DFT results

Ni substituting for Si at the coincidence interface of Si-terminated NiSi2(111) with Ti-terminated TiN(111), one antisite atom per 0.88 nm², 7:12 coincidence of surface cells, 10.9° rotation, TiN strained by -2.8% and -2.8% by r2SCAN (remark: not checked against measurements; an idealized interface, with no sites tried inside the TiN; the conductor would break within itself first) → E_seg,FS (antisite, bulk NiSi2 substitutional site to NiSi2 fracture surface, negative if bound) 0.45 eV